Q: What does HSE06@PBE give for Mg2CdGe3O6 (space group Cm) (at 3 GPa)?
A: The calculated band gap is 2.4 eV.

Q: What does PW91 give for GaAlO3 (space group R3c) (-1% biaxial strain in the (0001) plane)?
A: The conduction-band effective mass is 0.36 m0.